Calculated properties

double perovskite Sr2AlNbO6; G0W0 with spin-orbit coupling; calculated band gap: 5.07 eV